Simulation summary

one-shot HSE06 on r2SCAN+rVV10 orbitals and geometries run on a free-standing (001) film of 6 cation layers cut from polar orthorhombic (Pca21) HfO2, polar axis c, at +3% biaxial strain, with 1 × (OH⁻ added on the positive face and H⁺ added on the negative face) per 28 Å² cell (remark: not checked against measurements) finished: surface energy γ (mean of both faces, relative to the equally strained crystal and free H2O at 0 K) = 1.25 J m-2, energy relative to the bulk monoclinic (P21/c) phase without strain and free H2O at 0 K = 509.1 meV per cation, energy of the equally strained parent crystal relative to the unstrained bulk monoclinic (P21/c) phase = 149.2 meV per cation
LDA on r2SCAN+rVV10 geometries run on slab model of the monoclinic ZrO2 (111) surface (P21/c, free-standing, 5 cation layers), with 5 H2O taken up on each face per 49 Å² cell (remark: the same calculation in r2SCAN+rVV10 missed its lab check) finished: surface energy γ (mean of both faces, relative to the crystal and free H2O at 0 K) = -0.94 J m-2, reaction energy per H2O taken up by the bare film (negative if exothermic) = -1.516 eV
HSE06 on r2SCAN+rVV10 geometries run on slab model of the monoclinic Hf0.5Zr0.5O2 (-101) surface (P21/c, free-standing, 7 cation layers), Hf and Zr in alternate planes, bare (remark: not checked against measurements) finished: surface energy γ (mean of both faces) = 1.42 J m-2, energy with respect to the bulk monoclinic (P21/c) phase = 443.1 meV per cation, vacuum-level difference ΔE_vac between the two sides (absolute value) = 0.01 eV